- ordered Cs0.25Rb0.5K0.25H [P4/mmm]: MS1 (remark: doubtful: the cell and its end members may not have kept one structure) energy of mixing from Rb3KH4 and Cs3KH4 in the Pm-3m structure 7.934 meV/atom